Computed values

CrK$_{3}$O$_{8}$ (I-42m, #121) was studied in LDA+U, where its magnetic moment per atom equals 0.08 μB/atom.
Within PBEsol, Mg$_{2}$O$_{6}$TiZr (R3, #146) is found to have a calculated lowest direct band-gap energy E$_{dir}$ of 3.602 eV.
CoPd$_{5}$ (R32, #155) (-1% biaxial strain in the (0001) plane) was studied in PBEsol+SOC, where its magnetic moment per atom equals 0.63 μB/atom.
Experiment gives NpP (NaCl type, Fm-3m) an ordered moment of 1.8 μB (for Np, smaller of two moments in 3+3- structure). Within LDA+U, NpP (neptunium phosphide) (P6$_{3}$/mmc, #194) is found to have a DOS within ~0.2 eV of E$_{F}$ of 2.569 states/eV per atom, a Fermi-surface average of v$_{F}$ of 0.973 10⁵ m/s, a spin polarization around the Fermi energy of 74.14 % and a largest local magnetic moment (spin contribution) of 3.460 μB.
MgPd$_{4}$Pt$_{4}$ (I4/mmm, #139) was studied in PET-OMat-S (machine-learned potential), where its V/N equals 15.5 Å^3/atom.
PtRhScSn (I-4m2, #119) (+4.5% biaxial strain in the (110) plane) was studied in r2SCAN, where its strain along the (110) plane normal equals -2.260 %.
GaMn$_{2}$Ru (P4/mmm, #123) was studied in MS-B86bl (remark: not the ground state), where its heat of formation equals -0.12 eV per atom.
Within r2SCAN, Cd$_{2}$MgTe$_{7}$Zn$_{4}$ (R3m, #160) (at 4 GPa) is found to have a conduction-band effective mass of 0.13 m_e.
Within LDA, CuIn$_{5}$ (P4/mmm, #123) (-3% biaxial strain in the (100) plane) is found to have a V/N of 21.5 Å^3/atom.
Ag$_{2}$HgS$_{2}$Se$_{2}$Sn (Cm, #8) was studied in r2SCAN+D3(BJ) (remark: doubtful: it includes the strain energy of another functional's geometry), where its heat of formation equals -0.30 eV per atom.
Within MACE-MPA-0 (machine-learned potential), GaNiS$_{8}$W$_{4}$ (F-43m, #216) is found to have a polycrystalline shear modulus in the Voigt-Reuss-Hill approximation of 62.81 GPa, a modulus of elasticity (Hill average) of 165.7 GPa, a second-order elastic constant C$_{11}$ of 230.5 GPa, a second-order elastic constant C$_{12}$ of 113.5 GPa, a second-order elastic constant C$_{44}$ of 65.86 GPa and a polycrystalline Poisson's ratio ν (Hill average) of 0.319.
Experimentally, NbS2 (rhombohedral, R3m) has a density of 4.4 g/cm³ (298 K). Within r2SCAN+D3(BJ), NbS$_{2}$ (niobium(IV) sulfide) (R-3m, #166) is found to have a unit-cell parameter a of 3.370 Å, a lattice constant c of 18.13 Å, a theoretical density of 4.387 g/cm3, a mean distance to the closest neighbouring atom of 2.473 Å, a shortest S–neighbor distance in the first coordination shell of 2.473 Å and a longest S–neighbour distance in the first coordination sphere of 2.473 Å.
Within N12, wurtzite-derived Mg$_{2}$N$_{3}$P (+0.75% uniaxial strain along [001]) is found to have a median ħω of optical transitions of 9.178 eV, an E$_{strained}$ − E$_{unstrained}$ of 0.263 meV/atom and a uniaxial tensile stress (negative in compression) of 1.228 GPa.
Within LDA, Pt$_{3}$Rb$_{2}$S$_{4}$ (Fmmm, #69) (-3% biaxial strain in the (001) plane) (remark: doubtful) is found to have a directionally averaged hole effective mass (harmonic mean) of 1.619 m_e.
CuNi$_{3}$P$_{4}$Sr$_{2}$ (P-4m2, #115) was studied in PBEsol, where its DOS within ~0.2 eV of E$_{F}$ equals 0.448 states/eV per atom.
When unstrained SiO2 (phase not stated) is measured, the band gap is 9.0 eV (indirect). Within GLLB-SC, SiO2 (P6222) (+0.8% uniaxial strain along [0001]) is found to have a calculated energy gap of 9.79 eV.